Simulation summary

Task: estimate the rev-vdW-DF2//r2SCAN+rVV10 result for the reaction [C4H9S]* + MoCl5 → Cl* + [C4H9S]MoCl4 at a full inhibitor layer of butanethiol (bound by BuSH + OH* → C4H9S* + H2O; 4.1 per nm²), less one molecule per cell, on amorphous MoO$_{3}$ with 4.1 × 10¹⁴ OH/cm² (model of Mo native oxide) (supercell area of 1.46 nm²) (remark: not checked against measurements; one patch of a glass that a learned potential made).
Answer: transition-state energy relative to the separated reactants -0.10 eV and transition-state energy relative to the adsorbed state 0.68 eV

Q: What does rev-vdW-DF2//r2SCAN+rVV10 give for the reaction O-H* + Hf(MeCp)2Me(OMe) → O-Hf(MeCp)2Me* + MeOH (Hf(MeCp)2Me(OMe) = methoxo(methyl)bis(methylcyclopentadienyl)hafnium) at a full inhibitor layer of (dimethylamino)trimethylsilane (bound by SiMe3(NMe2) + H* → SiC3H9* + C2H7N; 2.8 per nm²) on non-crystalline SiO$_{2}$ with 4.1 surface OH groups per square nanometer (supercell area of 1.45 nm²) (remark: not checked against measurements; a higher saddle may lie on the way; one patch of a glass that a learned potential made; the slab has a lower form)?
A: The transition-state energy relative to the separated reactants is 2.61 eV, the transition-state energy relative to the adsorbed state is 3.24 eV and the shift of the transition-state energy by the inhibitor, inhibited less uninhibited surface, each at its best site is 3.34 eV.

Task: estimate the optB88-vdW//r2SCAN+rVV10 result for the reaction HfCp(NMe2)3 → C11H22HfN3* + H* (by C-H scission; HfCp(NMe2)3 = (cyclopentadienyl)tris(dimethylamido)hafnium) at a full inhibitor layer of HCOOH (bound by HCOOH → CHO2* + ½ H2; 7.6 per nm²), less one molecule per cell, on clean (0001) facet of Ru (supercell area of 1.57 nm²) (remark: not checked against measurements; an unconfirmed saddle; the inhibitors move aside, over an unknown barrier).
Answer: transition-state energy relative to the separated reactants -0.14 eV, transition-state energy relative to the adsorbed state 1.06 eV and shift of the transition-state energy by the inhibitor, inhibited less uninhibited surface, each at its best site 2.04 eV

Task: estimate the rev-vdW-DF2//r2SCAN+rVV10 result for the reaction Ru(tmm)(CO)3 → Ru(CO)3* + tmm* (Ru(tmm)(CO)3 = tricarbonyl(trimethylenemethane)ruthenium) at a full inhibitor layer of benzenethiol (bound by PhSH → C6H5S* + ½ H2; 5.4 per nm²), less one molecule per cell, on clean (111) facet of Cu (supercell area of 1.48 nm²) (remark: not checked against measurements; a lower path may exist; includes a rearrangement of the surface; the inhibitors move aside, over an unknown barrier; the top may be a constrained point on the way into the layer).
Answer: transition-state energy relative to the separated reactants 4.07 eV and shift of the transition-state energy by the inhibitor, inhibited less uninhibited surface, each at its best site 4.07 eV

Task: estimate the r2SCAN+rVV10 result for the reaction Si-CH3 + HF → Si-F + CH4 of one molecule with one Si-CH3 bond in hydrogenated amorphous silicon carbide (SiC:H) with 42% H (modelled as Si40C44H60) (mean over 3 typical bonds) (remark: barely checked against measurements; the glass is a bond-switching model; probably about 0.2 eV too low, to judge by coupled cluster on molecules).
Answer: energy of the transition state with respect to the separated reactants (free molecule and glass) 1.58 eV and transition-state energy above the molecule's lowest state beside the bond 1.70 eV

Q: What does rev-vdW-DF2//r2SCAN+rVV10 give for the reaction Hf(NO3)4 → HfN4O12* (with its ring open) at a full inhibitor layer of aniline (bound by aniline → C6H6N* + ½ H2; 2.0 per nm²) on clean (110) facet of W (supercell area of 1.48 nm²) (remark: not checked against measurements; from a constrained structure, not a true saddle)?
A: The transition-state energy relative to the separated reactants is -3.55 eV.

Q: What does HSE06-D3(BJ)//r2SCAN+rVV10 give for the reaction [C5HF6O2]* + MoO2Cl2 → Cl* + [C5HF6O2]MoO2Cl at a full inhibitor layer of hexafluoroacetylacetone (enol) (bound by Hhfac + OH* → C5HO2F6* + H2O; 2.7 per nm²), less one molecule per cell, on non-crystalline Al$_{2}$O$_{3}$ with 7.2 surface OH groups per square nanometer (supercell area of 1.11 nm²) (remark: not checked against measurements; from a constrained structure, not a true saddle; one patch of a glass that a learned potential made; the constraint may raise the top; the products lie above the transition state; the slab has a lower form)?
A: The transition-state energy relative to the separated reactants is 0.74 eV.

Task: estimate the rev-vdW-DF2//r2SCAN+rVV10 result for the reaction HfCl4 → HfCl4* (between the inhibitors) at a full inhibitor layer of trimethoxy(propyl)silane (bound by Si(nPr)(OMe)3 → SiC5H13O2* + CH2O* + ½ H2; 2.0 per nm²), less one molecule per cell, on bare Mo(110) (1.54 nm² cell) (remark: not checked against measurements; the top may be a constrained point on the way into the layer).
Answer: transition-state energy relative to the separated reactants -0.58 eV and transition-state energy relative to the adsorbed state 1.81 eV

Q: What does HSE06-D3(BJ)//r2SCAN+rVV10 give for the reaction [C5H7O2]* + Hf(NMe2)4 → NMe2* + [C5H7O2]Hf(NMe2)3 (Hf(NMe2)4 = tetrakis(dimethylamido)hafnium) at a full inhibitor layer of acetylacetone (enol) (bound by Hacac + NH2* → C5H7O2* + NH3; 3.4 per nm²) on amorphous Si3N4 with 4.3 NH2 and 4.3 NH per nm² (1.16 nm² cell) (remark: not checked against measurements; from a constrained structure, not a true saddle; its edge-sharing tetrahedra may be unusually reactive; one patch of a glass that a learned potential made; other bonds change too; the slab has a lower form)?
A: The transition-state energy relative to the separated reactants is 4.96 eV and the transition-state energy relative to the adsorbed state is 5.89 eV.

Q: What does r2SCAN on r2SCAN+rVV10 geometries give for the reaction Si-Si + H2O → Si-OH + H-Si of one molecule with one Si-Si bond in a-Si:H with C_H = 10 at.% (simulation cell: H$_{12}$Si$_{108}$) (at one 2.45 Å bond picked for a low transition state, with the attacked Si bonded to 1 H and 3 Si, and the leaving Si to 4 Si at angles of 109°, 119° and 122° to the bond) (remark: barely checked against measurements; a learned potential made the glass; some cells of the glass have a lower form; probably about 0.2 eV too low, to judge by coupled cluster on molecules)?
A: The energy of the transition state with respect to the separated reactants (free molecule and glass) is 0.79 eV.

Task: estimate the rev-vdW-DF2//r2SCAN+rVV10 result for the reaction Hf(NMe2)4 → C8H23HfN4* + H* (by C-H scission, on the surface's metal atoms; Hf(NMe2)4 = tetrakis(dimethylamido)hafnium) at a full inhibitor layer of butylphosphonic acid (bound by BuPO3H2 → PC4H10O3* + ½ H2; 5.6 per nm²) on bare TiN(100) (1.78 nm² cell) (remark: not checked against measurements; a surface atom is drawn up, over an unknown barrier; from a constrained structure, not a true saddle; its electronic state is in doubt).
Answer: transition-state energy relative to the separated reactants 9.35 eV, transition-state energy relative to the adsorbed state 9.83 eV and shift of the transition-state energy by the inhibitor, inhibited less uninhibited surface, each at its best site 10.85 eV

Task: estimate the rev-vdW-DF2//r2SCAN+rVV10 result for the reaction O-[C5H13O2Si]* + Ru(EtCp)2 → O-Ru(EtCp)* + [C5H13O2Si]EtCp* (Ru(EtCp)2 = bis(ethylcyclopentadienyl)ruthenium) at a full inhibitor layer of trimethoxy(propyl)silane (bound by Si(nPr)(OMe)3 + H* → SiC5H13O2* + CH4O; 2.5 per nm²), less one molecule per cell, on non-crystalline HfO$_{2}$ with 6.7 surface OH groups per square nanometer (supercell area of 1.19 nm²) (remark: not checked against measurements; from a constrained structure, not a true saddle; one patch of a glass that a learned potential made).
Answer: transition-state energy relative to the separated reactants 4.71 eV and transition-state energy relative to the adsorbed state 5.61 eV

Task: estimate the ωB97M-V//r2SCAN+rVV10 result for the reaction O-H* + Hf(NMe2)4 → O-Hf(NMe2)3* + HNMe2 (Hf(NMe2)4 = tetrakis(dimethylamido)hafnium) at a full inhibitor layer of acetic acid (bound by AcOH + OH* → C2H3O2* + H2O; 4.5 per nm²), less one molecule per cell, on hydroxylated m-ZrO$_{2}$($\bar{1}$11) with 4.5 bridging OH/nm² (supercell area of 1.33 nm²) (remark: not checked against measurements; from a constrained structure, not a true saddle).
Answer: transition-state energy relative to the separated reactants -1.28 eV and shift of the transition-state energy by the inhibitor, inhibited less uninhibited surface, each at its best site 1.36 eV

Q: What does r2SCAN+rVV10 give for the reaction Si-CH3 + NH3 → Si-NH2 + CH4 of one molecule with one Si-CH3 bond in hydrogenated amorphous SiCN with 39 atomic percent hydrogen (simulated as Si$_{36}$N$_{22}$C$_{28}$H$_{54}$) (for one 1.86 Å Si–C bond selected for low transition-state energy, attacked Si coordinated by 2 N and 2 C, leaving C by 3 H and 1 Si, at 110°, 111° and 112° to the breaking bond) (remark: barely checked against measurements; the glass is a bond-switching model; probably about 0.2 eV too low, to judge by coupled cluster on molecules)?
A: The energy of the transition state with respect to the separated reactants (free molecule and glass) is 1.67 eV and the transition-state energy above the molecule's lowest state beside the bond is 2.05 eV.